YNbSn (space group P4/nmm), (100) surface, 10.4 Å film by r2SCAN meta-GGA => E<sub>surf</sub> 1.54 J/m²
platinum boride (PtB), (100) slab, ~8 Å thick, outermost Pt replaced by Co by HSE06 hybrid DFT => calculated E<sub>gap</sub> 0.00 eV
strontium iron platinum oxide (Sr<sub>4</sub>FePtO<sub>8</sub>) (space group No. 65) by GGA-PBEsol => D(E) averaged from about 0.4 eV below to about 0.4 eV above E<sub>F</sub> 0.251 states/eV per atom, near-E<sub>F</sub> spin polarization -22.54 %, highest spin moment of any atom 2.929 μB
L21 AlFeCo<sub>2</sub>, Al-site W, sublattice concentration 1/8 by r2SCAN meta-GGA => D(E) averaged from about 0.4 eV below to about 0.4 eV above E<sub>F</sub> 0.227 states/eV per atom, near-E<sub>F</sub> spin polarization 55.64 %, total spin moment m<sub>s</sub> of the cell 43 μB, highest spin moment of any atom 3.030 μB